Calculated properties

At the r2SCAN meta-GGA level, monoclinic Y₃Ni [C2/m, no. 12] shows a maximum local moment m_max of 0.13 μ_B, a saturation magnetic polarisation J_s of 0.11 T, an absolute value of the spin polarization at E_F of 31 % and a lowest energy among non-FM spin configurations, referenced to FM of 23 meV per magnetic atom. At the r2SCAN+rVV10 level, a tetragonal KAgCuSbS₄(1 0 0) slab [I4̄, no. 82] shows a specific surface energy of 0.29 J/m². At the r2SCAN meta-GGA level, trigonal Dy₃CdO₂(BH₄)₂Br₄F [P3, no. 143] (remark: 4f moments left out) shows a net spin moment of 0.00 μ_B/atom. At the r2SCAN meta-GGA level, tetragonal BaScGe [P4/nmm, no. 129] shows a ρ of 4.75 g/cm^3, an energy relative to competing phases of 40 meV per atom, an E_coh of 4.02 eV atom⁻¹ and a density of states at the Fermi level of 0.40 per eV per atom. According to r2SCAN+rVV10, monoclinic Hg₂CdBe₃Te₆ [C2, no. 5] has a ρ of 6.52 g/cm^3 and an E_coh of 2.81 eV atom⁻¹. According to r2SCAN meta-GGA, orthorhombic Na₂BaCuGaSi₃ [Pmn2₁, no. 31] has an energy relative to competing phases of 65 meV per atom, an E_coh of 3.32 eV atom⁻¹ and a density of states at the Fermi level of 0.07 per eV per atom. According to r2SCAN meta-GGA, trigonal NaW₃CN₃ [P3̄m1, no. 164] has an incompressibility of 255 GPa. According to r2SCAN+rVV10, trigonal EuZnIn₁₂Se₇S₇ [P3, no. 143] has a ρ of 4.55 g/cm^3, an energy relative to competing phases of 193 meV per atom and an E_coh of 3.36 eV atom⁻¹. According to r2SCAN+rVV10, an orthorhombic Cu₃SbS₃(2 0 1) slab [Pnma, no. 62] has a specific surface energy of 0.56 J/m². According to r2SCAN meta-GGA, a monoclinic CoNiSi₂(1 0 1̄) slab [P2₁, no. 4] (spin polarization neglected) has an E_vac − E_F of 4.85 eV. At the HSE06+D3 level, trigonal Bi₃Sc₂IrO₉ [P3̄, no. 147] shows a formation energy per atom of -1.86 eV atom⁻¹. According to r2SCAN+rVV10, monoclinic GeOsS [P2₁/c, no. 14] has a ρ of 10.23 g/cm^3, an energy relative to competing phases of 81 meV per atom and an E_coh of 5.49 eV atom⁻¹. At the r2SCAN meta-GGA level, an orthorhombic Mg₃Ni₂(0 0 1) slab [Cmmm, no. 65] (spin polarization neglected) shows a specific surface energy of 0.87 J/m². According to r2SCAN+rVV10, monoclinic Ba₃(O₂)₇ [C2/m, no. 12] has a modulus of rigidity (G) of 11 GPa and a Young's modulus of 31 GPa. At the r2SCAN meta-GGA level, Ti8Hg6N5 [P-3m1] shows a formation energy per atom of -1.10 eV atom⁻¹. At the HSE06 hybrid DFT level, orthorhombic BaYAgSe₃ [Cmcm, no. 63] shows a calculated band gap of 2.11 eV. At the TASK level, orthorhombic SrNd₂Ga₂O₇ [Cmcm, no. 63] (remark: 4f levels left out) shows a calculated band gap of 5.48 eV. According to r2SCAN+rVV10, the (10-10) surface of w-BN [P63mc] has an ionization potential of 6.67 eV. According to r2SCAN meta-GGA, a m-GaTe(2 0 1̄) slab has a specific surface energy of 0.03 J/m². According to the study of adsorption in HSE06+D4 (starting from r2SCAN's structures), a trigonal CaHf₄Mo₄Sn₃B₁₂(0001) slab [P3̄m1, no. 164] has a HSE06-D4 E_ad of H of 0.51 eV, a CO adsorption energy (HSE06+D4) of -0.57 eV and a ΔΔE_ads(H − CO) with the D4-corrected HSE06 hybrid functional of 1.08 eV. At the r2SCAN meta-GGA level, trigonal La₂Be₃₁Si₂ [P3̄, no. 147] shows an atomic volume of 10.1 Å³ per atom. At the r2SCAN meta-GGA level, monoclinic Mo₅Al₁₃ [C2/m, no. 12] (remark: the magnetic order is undecided) shows a maximum local moment m_max of 0.09 μ_B, a saturation magnetic polarisation J_s of 0.03 T, an absolute value of the spin polarization at E_F of 40 % and a lowest energy among non-FM spin configurations, referenced to FM of 2 meV per magnetic atom. At the HSE06 hybrid DFT level, triclinic Nd₃Cu₂Hf(PO₄)(SO₄)₃(TeO₃)₄ [P1, no. 1] shows an atomic volume of 14.0 Å³ per atom. According to a learned potential, on a structure that the potential relaxed and DFT didn't, monoclinic Mg₂ReN₃ [C2/c, no. 15] has a volume of the MLFF-optimized structure without DFT optimization of 9.65 Å³ per atom, a formation energy from a machine-learning potential on its own relaxed structure without DFT relaxation of -0.516 eV atom⁻¹ and a ML-potential decomposition energy (negative if stable, structure relaxed by the potential and not by DFT) of 56 meV per atom. At the r2SCAN meta-GGA level, CaF2 [Fm-3m] shows a ρ of 3.23 g/cm^3, an energy relative to competing phases of -1358 meV per atom and an E_coh of 5.51 eV atom⁻¹. Experiment gives it a density of 3.2 g/cm³ (fluorite) and a cohesive energy of 5.36 eV per atom (heats of formation). According to r2SCAN meta-GGA, monoclinic Sr₅Ga₆O₁₄ [P2₁/c, no. 14] has a modulus of rigidity (G) of 37 GPa and a Young's modulus of 100 GPa. At the the study of doping limits (r2SCAN+rVV10, against HSE06's band edges) level, Ba2TeSe [R-3m] shows a p-type Fermi-level pinning energy above the valence-band maximum of -0.32 eV, an E_C − E_F at the n-type doping limit of -1.38 eV and a higher of the two doping limits, each measured into the gap from its band edge of -0.32 eV. At the r2SCAN meta-GGA level, a hexagonal CaTi₂MoN₄(101̄4) slab [P6₃/mmc, no. 194] shows a specific surface energy of 1.12 J/m². At the r2SCAN meta-GGA level, hexagonal HoScB₄ [P6/mmm, no. 191] (remark: 4f moments left out) shows a net spin moment of 0.00 μ_B/atom. At the HSE06 hybrid DFT level, TlAuSe [Cmcm] shows a calculated E_g^dir of 1.08 eV and a calculated band-gap energy (incl. SOC) of 0.80 eV. According to r2SCAN+rVV10, a tetragonal KLi₂SbTe₄(3 1 2) slab [I4̄2m, no. 121] (remark: perhaps lowered by a distortion) has a specific surface energy of 0.38 J/m². At the r2SCAN meta-GGA level, tetragonal Lu₇Pt₁₆Cu₈Al [P4/mmm, no. 123] shows a net spin moment of 0.00 μ_B/atom.